{"formula": "CH₂C(O)NC* on Ru(10-15)", "xc": "optB88-vdW//rev-vdW-DF2", "remark": "the same calculation in rev-vdW-DF2 missed its lab check", "E_f (vs. CH₄(g), NH₃(g), H₂O(g), H₂(g)) [eV]": 2.94}